monoclinic ordered Cd₀.₂₅Hg₀.₂₅Zn₀.₅Te₀.₇₅Se₀.₂₅ in Cm, #8 | MACE-MPA-0+D3(BJ) (machine-learned potential) | vt (polycrystal): 1.542 km/s | elastic Debye temperature θD: 165.9 K
cubic NbRh in Pm-3m, #221, on the lattice of MnRh | DFT-r2SCAN | average nearest-neighbor distance: 2.618 angstrom | average nearest-neighbor distance at the 8-coordinate Nb site: 2.618 angstrom